Within r2SCAN meta-GGA, the F-F pair (F off-centre on a vacant Ru site) in Ru (P63/mmc) (96-site supercell) (remark: not checked against measurements; may include binding to the vacancy beside F; the two sharing one site, which wasn't tried, may be lower; only an order of magnitude, with no vibrational entropy) is found to have a log10 of the equilibrium association constant K = [XY]/([X][Y]) in dilute solution at 100 °C (pair and free-solute concentrations per host atom) of 20.5 and a log10 of the equilibrium association constant K = [XY]/([X][Y]) in dilute solution at 400 °C (pair and free-solute concentrations per host atom) of 11.4.

Within PBEsol on rescaled r2SCAN geometries, the Mn_Co + C_i defect complex in Co (Fm-3m, #225) (supercell with 108 lattice sites) (remark: not checked against measurements; only an order of magnitude, with no vibrational entropy) is found to have a log10 of the equilibrium association constant K = [XY]/([X][Y]) in dilute solution at 100 °C (pair and free-solute concentrations per host atom) of 2.6 and a log10 of the equilibrium association constant K = [XY]/([X][Y]) in dilute solution at 400 °C (pair and free-solute concentrations per host atom) of 1.9.

Within RPBE on rescaled r2SCAN geometries, the Ru_Mo + O_i defect complex in Mo (Im-3m, #229) (supercell with 108 lattice sites) (remark: not checked against measurements; the interaction reaches far, so further shells and periodic images may matter; only an order of magnitude, with no vibrational entropy) is found to have a log10 of the equilibrium association constant K = [XY]/([X][Y]) in dilute solution at 100 °C (pair and free-solute concentrations per host atom) of 4.2 and a log10 of the equilibrium association constant K = [XY]/([X][Y]) in dilute solution at 400 °C (pair and free-solute concentrations per host atom) of 2.9.